Computed values

## wurtzite InN [P63mc], C on N's site, neutral, 1 unpaired electron
r²SCAN results
remark: rough, as its electronic state depends on the k-points; sensitive to a small gap between the defect's levels
radial force constant of the shortest C–In pair: 8.2 eV/Å²
bond-stretching force constant between carbon and its 2nd closest indium atom: 7.3 eV/Å²
k_stretch(C–In) for the 3rd nearest In: 6.1 eV/Å²
k_stretch(C–In) for the 4th nearest In: 4.3 eV/Å²